Computed values

Compound	Symmetry	System	Functional	Remark	Result	measured
RuBiTe	P2_1/c, monoclinic	-	r²SCAN	-	avg. on-site spring constant k of Bi 142 N/m; avg. on-site spring constant k of Ru 224 N/m; avg. on-site spring constant k of Te 190 N/m	-
AlNiLa3S7	P6_3, hexagonal	temperature: 300 K	r²SCAN	-	phonon frequency below which 50% of the heat is carried 35 cm-1; phonon frequency below which 90% of the heat is carried 83 cm-1	-
2H delafossite copper indium oxide	-	-	r²SCAN	-	√⟨u²⟩ per Cartesian component for Cu at 298 K 0.114 angstrom; √⟨u²⟩ per Cartesian component for In at 298 K 0.079 angstrom; √⟨u²⟩ per Cartesian component for O at 298 K 0.084 angstrom	-
BaRhP2O8	C2/m, monoclinic	temperature: 600 K	r²SCAN	-	median heat-carrier speed in the least thermally conductive direction 1.6 km s⁻¹; τ_median of heat carriers along the axis of smallest κ 1.2 ps	-
IrMnBaO6	P312, trigonal	-	r2SCAN+U	-	u_rms,∥c(O, 298 K) 0.102 angstrom; u_rms of O perpendicular to c at 298 K 0.091 angstrom	-
CsK2Yb(PO4)2	P-3m1	-	r2SCAN and HSE06	-	frequency ω of the strongest infrared-active mode 971 cm-1; integrated molar absorption coefficient of the strongest IR band 5561 km/mol; total IR intensity 9635 km/mol; highest infrared-active longitudinal optical mode frequency 1165 cm-1	-
3R-zirconium dichloride	R3m, rhombohedral	-	r²SCAN	signs depend on the cell's orientation	SHG tensor component d22 -189 pm/V; SHG tensor component d33 -3.38 pm/V; SHG tensor component d31 -2.97 pm/V	-
VMg2Y3S8	R-3m, rhombohedral	-	r²SCAN	-	u_rms,∥c(Y, 298 K) 0.104 angstrom; u_rms of Y perpendicular to c at 298 K 0.096 angstrom; u_rms,∥c(Mg, 298 K) 0.097 angstrom; u_rms of Mg perpendicular to c at 298 K 0.108 angstrom; u_rms,∥c(V, 298 K) 0.086 angstrom; u_rms of V perpendicular to c at 298 K 0.097 angstrom	-
IrGd6O12	R-3, rhombohedral	temperature: 600 K	r²SCAN	-	cubic anharmonicity of the forces at classical thermal amplitudes as a percentage of the harmonic term 20; percentage contribution of four-phonon processes to the scattering of heat-carrying phonons 11; coherences' conductivity κ_C as a percentage of total lattice thermal conductivity 22	-
orthorhombic CaVO3	Pnma	Ca 2p3/2 core level	r2SCAN+U	-	E_B referred to the valence-band maximum (VBM) 347.06 eV	-
CuBSeS	I212121	-	r2SCAN+SOC	-	thermopower S (undoped, a direction, 900 K) -487 uV/K; Seebeck tensor component S_bb at 900 K without doping -543 uV/K; Seebeck coefficient along c at zero doping and T = 900 K -640 uV/K	-
Cu2CdSnTe3Se	Cm	-	r2SCAN+rVV10	-	avg. on-site spring constant k of Cu 64 N/m; avg. on-site spring constant k of Cd 78 N/m; avg. on-site spring constant k of Sn 149 N/m; avg. on-site spring constant k of Te 119 N/m; avg. on-site spring constant k of Se 118 N/m	-
IrFeSrO6	P312, trigonal	-	r2SCAN+U	-	avg. on-site spring constant k of Sr 92 N/m; avg. on-site spring constant k of Fe 316 N/m; avg. on-site spring constant k of Ir 691 N/m; avg. on-site spring constant k of O 200 N/m	-
zinc tantalate	P4_2/mnm, tetragonal	temperature: 300 K	r²SCAN	-	cubic anharmonicity of the forces at classical thermal amplitudes as a percentage of the harmonic term 15; percentage contribution of four-phonon processes to the scattering of heat-carrying phonons 14; coherences' conductivity κ_C as a percentage of total lattice thermal conductivity 15	-
In2Sr3As4	Pnnm, orthorhombic	-	r2SCAN and r2SCAN+rVV10	-	highest infrared-active longitudinal optical mode frequency 227 cm-1	-
LaMnN2	Pmmn	-	r²SCAN	-	√⟨u²⟩ per Cartesian component for La at 0 K 0.032 angstrom; √⟨u²⟩ per Cartesian component for Mn at 0 K 0.039 angstrom; √⟨u²⟩ per Cartesian component for N at 0 K 0.058 angstrom	-
Sc2O2Te	I4/mmm, tetragonal	-	HSE06	-	high-frequency dielectric constant ε_∞ 7.84; refraction index 2.80; refractive index anisotropy (Δn) 0.438; R (below E_g) 0.224; electronic part of the polarisability (α_el) 13.5 Å³ per formula unit	-
tantalum pentoxide	C2, monoclinic	valence-band holes	r2SCAN+SOC	-	largest ratio of power factor to scattering time at 300 K 13 ×10¹⁰ W/(m K² s); largest ratio of power factor to scattering time at 600 K 39 ×10¹⁰ W/(m K² s); largest ratio of power factor to scattering time at 900 K 58 ×10¹⁰ W/(m K² s)	-
wurtzite boron nitride	-	-	r²SCAN	-	phonon cutoff frequency 1300 cm-1; highest LO phonon frequency at Γ 1300 cm-1; DOS-weighted average phonon frequency ω_av 854 cm-1; Debye temp. (from avg. phonon frequency) 1638 K; width of the largest phonon bandgap 0 cm-1; vibrational zero-point energy 158.8 meV per atom	Debye temperature 1400 K (wurtzite, 300 K); BN (cubic, F-43m): zone-centre LO phonon 1305 cm⁻¹ (zero-pressure intercept of linear pressure fit, Raman spectroscopy)
Heusler MnCo2Si	Fm-3m, cubic	-	r²SCAN	-	√⟨u²⟩ per Cartesian component for Co at 0 K 0.036 angstrom; √⟨u²⟩ per Cartesian component for Mn at 0 K 0.036 angstrom; √⟨u²⟩ per Cartesian component for Si at 0 K 0.045 angstrom	-
CoLiAs	P4/nmm, tetragonal	-	r²SCAN	-	avg. on-site spring constant k of Li 37 N/m; avg. on-site spring constant k of Co 169 N/m; avg. on-site spring constant k of As 159 N/m	-
Ag2BaGeS4	I-42m, tetragonal	-	r2SCAN+SOC	-	thermopower S (undoped, a direction, 600 K) -390 uV/K; thermopower S (undoped, a direction, 900 K) -281 uV/K; Seebeck coefficient along c at zero doping and T = 600 K -431 uV/K; Seebeck coefficient along c at zero doping and T = 900 K -303 uV/K	-
Mg3SeS2	Cc	at 600 K	r²SCAN	-	cubic anharmonicity of the forces at classical thermal amplitudes as a percentage of the harmonic term 30; percentage contribution of four-phonon processes to the scattering of heat-carrying phonons 16	-
ScGa(BO3)2	R-3	-	r²SCAN	-	high-frequency dielectric constant ε_∞ 3.57; ionic part of the relative permittivity 8.11; refraction index 1.89; refractive index anisotropy (Δn) 0.083; R (below E_g) 0.095; electronic part of the polarisability (α_el) 10.2 Å³ per formula unit	-